HSE06 with independent particles, at long wavelengths gives rhombohedral BaCa₂(AsO₄)₂ [R3̄] (wavelength: 589) a long-wavelength refractive index (HSE06-IPA) of 1.75 and a static-limit birefringence Δn(0) at the HSE06 independent-particle level of 0.002.

HSE06 with independent particles, at long wavelengths predicts that tetragonal gadolinium oxynitrate [P4̄2₁m] (wavelength: 193) has a long-wavelength refractive index (HSE06-IPA) of 1.70 and a static-limit birefringence Δn(0) at the HSE06 independent-particle level of 0.103.